Calculated properties

1. Sc₂Hf₃N₄ (C2/m, #12): DFT (r2SCAN) G 136 GPa, Young modulus 336 GPa
2. PrSi2 (I41/amd), (112) surface: RPA, on RPBE's structures CO adsorption energy (RPA) -0.37 eV
3. NaRh2O4 (Pnma): DFT (r2SCAN) crystal density 6.63 g/cm3, energy relative to the most stable decomposition products -26 meV/atom, cohesive energy 4.54 eV/atom, Fermi-level density of states 0.18 per eV per atom
4. In7AlSb8 (F-43m): hybrid DFT (HSE06) calculated Eg (with SOC) 0.34 eV
5. BaMnSbF (P4/nmm, #129): r2SCAN+rVV10 crystal density 5.72 g/cm3, energy relative to the most stable decomposition products -44 meV/atom, cohesive energy 4.44 eV/atom
6. Zn2Ge2AsP3 (C2): G0W0@r2SCAN (with r2SCAN's spin-orbit coupling added) calculated Eg^dir (G0W0+SOC) 1.95 eV, calculated G₀W₀+SOC gap difference Eg(direct) − Eg(fundamental) 0.09 eV
7. Mg₅In (R32, #155): DFT (r2SCAN) crystal density 2.91 g/cm3, energy relative to the most stable decomposition products 18 meV/atom, cohesive energy 1.88 eV/atom, Fermi-level density of states 0.35 per eV per atom
8. Mg₈Hg₈Cd₁₅ZnSe₃₂ (P-4, #81): HSEsol formation energy from the elements -0.80 eV/atom
9. Cu₂ZnSnTeSe₃ (P1, #1): HSE06+D3 calculated band gap 0.95 eV
10. VMo₂O₆(101) slab (P4₂/mnm, #136): r2SCAN+rVV10 surface energy per unit area 1.58 J m⁻²
11. ordered Hf₀.₅Zr₀.₅ (P-6m2, #187): DFT (r2SCAN) average volume per atom 22.5 Å3/atom
12. La₃₂PN₃₁ (Pm-3m, #221): r2SCANh crystal density 6.74 g/cm3, energy relative to the most stable decomposition products 35 meV/atom
13. PbCuAsO₄ (P-1, #2): derived from HSE06, and from the study of self-trapping (r2SCAN+rVV10, with the carrier's self-interaction removed), with any spin-orbit correction calculated band gap (including any spin-orbit correction) minus the self-trapped hole level depth 2.12 eV
14. CoNiSi4 (P4/mmm), (112) surface, no spin: DFT (LDA) WF 5.19 eV
15. LaZn₃In(110) slab (Cmme, #67): DFT (r2SCAN) (remark: on (110), N next to La, H to La and Zn) dissociation barrier of adsorbed NH₃ (r2SCAN) 1.27 eV, r2SCAN activation energy for NH₃ dissociation from the gas phase 0.39 eV, NH₃ dissociation TS energy (r2SCAN) 0.39 eV
16. RbPdCd₃(101) slab (Imma, #74): DFT (r2SCAN) surface energy per unit area 0.44 J m⁻²